compound; symmetry; case; functional; result
tondiite Cu3Mg(OH)6Cl2; -; -; r2SCAN+U; bulk elastic modulus 72 GPa
ordered SnSe0.5S0.5; P2_1/m, no. 11; -; DFT (r2SCAN); "shear modulus G 14 GPa; elastic modulus 36 GPa"
TaAl2; Immm; -; DFT (r2SCAN); atomic volume 16.2 Å³/atom
Hf2Pt3; I4/mmm, no. 139; (116)-oriented surface; DFT (r2SCAN); surface energy per unit area 1.93 J/m2